Calculated properties

Compound; Case; Theory; Remark; net Ru deposition per ALD cycle at 300 °C [atoms/nm²]; net Ru deposition per ALD cycle at 400 °C [atoms/nm²]
Ru deposition on an Ru(0001) substrate by thermal ALD with sequential exposures to RuCl₄ and then H₂O; doses: 10 Pa for 2 s then 100 Pa for 10 s, with 5 s purges; a mean-field microkinetic model on optB88-vdW//rev-vdW-DF2 (worse than guessing on published processes); "this model missed its lab check; no growth of Ru, with solid RuO2 favoured; that may be false, as this functional puts deposition too far uphill; a gap in growth may be false, as a full layer can jam in the model"; 0.00; 0.00